Simulation summary

Nb<sub>4</sub>N<sub>3</sub> in I4/mmm, Ga in solid solution, chemical potentials bounded by the elemental phases or spontaneous vacancy formation, competing compounds not considered
functional: PBEsol on r²SCAN geometries
remark: the same calculation in r2SCAN missed its lab check
activation energy for Nb-vacancy-mediated diffusion at equilibrium under Nb-rich conditions, referenced to the most stable site: 5.41 eV
equilibrium activation energy Q for diffusion via Nb vacancies in the N-rich limit, measured from its lowest-energy site: 3.37 eV

Nb<sub>2</sub>N in P-31m, Bi in solid solution, chemical potentials bounded by the elemental phases or spontaneous vacancy formation, competing compounds not considered
functional: DFT (r2SCAN)
remark: this method missed its lab check; this route is in doubt
activation energy for Nb-vacancy-mediated diffusion at equilibrium under Nb-rich conditions, referenced to the most stable site: 5.46 eV
equilibrium activation energy Q for diffusion via Nb vacancies in the N-rich limit, measured from its lowest-energy site: 3.88 eV

NbN in P-6m2, Hf in solid solution, chemical potentials bounded by the elemental phases or spontaneous vacancy formation, competing compounds not considered
functional: PBEsol on r²SCAN geometries
remark: the same calculation in r2SCAN missed its lab check
activation energy for Nb-vacancy-mediated diffusion at equilibrium under Nb-rich conditions, referenced to the most stable site: 6.52 eV
equilibrium activation energy Q for diffusion via Nb vacancies in the N-rich limit, measured from its lowest-energy site: 3.86 eV